Calculated properties

La3As4 (space group P21/m) was studied in r²SCAN+rVV10, where its volume equals 27.8 Å³ per atom.